InAlN2 (P3m1); r2SCAN+D3(BJ); hole effective mass mh* harmonically averaged over directions 0.495 m_0
tetragonal tungsten trioxide (WO3) (#113), +2.4% biaxial strain in the (001) plane; BLYP (remark: doubtful); hole effective mass mh* harmonically averaged over directions 1.654 m_0
HfSn3O8 (Pmmm); PBE (remark: doubtful: the differences between the cells may be largely numerical noise or rounding); hole effective mass mh* harmonically averaged over directions 1.593 m_0
trigonal KNaCl2 (#164), +1.5% biaxial strain in the (0001) plane, other dimensions held; rev-vdW-DF2; hole effective mass mh* harmonically averaged over directions 1.456 m_0; E_strain 1.776 meV/atom; avg. in-plane stress (+ = tension) 0.696 GPa
HfZrSe4, nanosheet; LDA (remark: doubtful: the gap is so narrow that the bands may be inverted); hole effective mass mh* harmonically averaged over directions 0.152 m_0
orthorhombic magnesium silicon nitride, -1% biaxial strain in the (010) plane; r²SCAN; hole effective mass mh* harmonically averaged over directions 1.395 m_0; E_strain 1.959 meV/atom; avg. in-plane stress (+ = tension) -2.941 GPa
hexagonal KSrCO3F (#187); PBE (remark: doubtful); hole effective mass mh* harmonically averaged over directions 2.012 m_0
rhombohedral Y2Sc4GaN7 (#160), on the lattice of Y2Sc4InN7; PBE; hole effective mass mh* harmonically averaged over directions 0.596 m_0
YSc2In3N6 (C2/m), +0.5% biaxial strain in the (010) plane; PW91 (remark: doubtful); hole effective mass mh* harmonically averaged over directions 0.688 m_0
monoclinic AlIn3PAs3 (#6), at 1.5 GPa; LAK (remark: doubtful); hole effective mass mh* harmonically averaged over directions 0.194 m_0
monoclinic LuGa3O6 (#8); PBEsol (remark: doubtful); hole effective mass mh* harmonically averaged over directions 0.874 m_0
AuBiCl4 (Cmmm); r2SCAN+D3(BJ) (remark: doubtful); hole effective mass mh* harmonically averaged over directions 1.344 m_0
rhombohedral SbNi2AlO6 (#146), +2% biaxial strain in the (0001) plane; PBE (remark: doubtful); hole effective mass mh* harmonically averaged over directions 6.223 m_0
SnGeSi2O8 (Pmmm), +1.6% uniaxial strain along [010]; PBEsol; hole effective mass mh* harmonically averaged over directions 1.421 m_0; E_strain 3.127 meV/atom; uniaxial stress σ (positive in tension) 7.024 GPa
monoclinic Mg5ZnO6 (#8); PBEsol; hole effective mass mh* harmonically averaged over directions 2.496 m_0
monoclinic YScInN3 (#8); PBEsol; hole effective mass mh* harmonically averaged over directions 0.447 m_0
BaSrTi2O6 (Pm); rVV10 (remark: doubtful); hole effective mass mh* harmonically averaged over directions 1.164 m_0
rhombohedral ScBi2FeO6 (#146), +2% biaxial strain in the (0001) plane; PBEsol+U; hole effective mass mh* harmonically averaged over directions 1.291 m_0; largest local magnetic moment (spin contribution) 4.200 μ_B; E_strain 9.676 meV/atom; avg. in-plane stress (+ = tension) 5.892 GPa
monoclinic chromium(II) fluoride (CrF2) (#14); PBEsol+U; hole effective mass mh* harmonically averaged over directions 3.479 m_0; largest local magnetic moment (spin contribution) 3.861 μ_B [measured: ordered moment = 3.96 μB (for Cr, 4.2 K)]
rhombohedral LiYSe2 (#166); revTPSS; hole effective mass mh* harmonically averaged over directions 0.609 m_0
tetragonal ScYAl2N4 (#123); r²SCAN; hole effective mass mh* harmonically averaged over directions 0.335 m_0
hexagonal tin carbide (SnC) (#186); PBEsol; hole effective mass mh* harmonically averaged over directions 0.205 m_0
pyrochlore Y2Hf2O7 (Fd-3m), -0.5% uniaxial strain along [110]; PBE (remark: doubtful: the differences between the cells may be largely numerical noise or rounding); hole effective mass mh* harmonically averaged over directions 0.775 m_0
hexagonal KAs4O6I (#191); PBE; hole effective mass mh* harmonically averaged over directions 1.095 m_0
orthorhombic InGaAl4P6 (#21), -1.5% uniaxial strain along [010]; PBEsol; hole effective mass mh* harmonically averaged over directions 0.301 m_0; E_strain 1.143 meV/atom; uniaxial stress σ (positive in tension) -1.115 GPa
monoclinic magnesium metasilicate (MgSiO3) (#8); PBE (remark: doubtful); hole effective mass mh* harmonically averaged over directions 1.560 m_0
InScN2 (P3m1); LDA (remark: doubtful); hole effective mass mh* harmonically averaged over directions 0.645 m_0
8H-silicon carbide, -3% uniaxial strain along [0001]; GFN1-xTB (tight binding); hole effective mass mh* harmonically averaged over directions 0.750 m_0; E_strain 13.79 meV/atom; uniaxial stress σ (positive in tension) -13.12 GPa [measured: unstrained SiC (α, hexagonal, P63mc): hole mass = 1 m_e]
ScB5N6 (R32); LDA (remark: doubtful); hole effective mass mh* harmonically averaged over directions 2.188 m_0
rhombohedral Cd2I3Cl (#166), +1.6% biaxial strain in the (0001) plane, other dimensions held; PBE+D3(BJ) (remark: doubtful); hole effective mass mh* harmonically averaged over directions 0.713 m_0
orthorhombic MgCdZn2O4 (#25); LDA (remark: doubtful); hole effective mass mh* harmonically averaged over directions 0.567 m_0
monoclinic Ba2SrTi3O9 (#8), +0.5% biaxial strain in the (001) plane; r²SCAN (remark: doubtful); hole effective mass mh* harmonically averaged over directions 1.230 m_0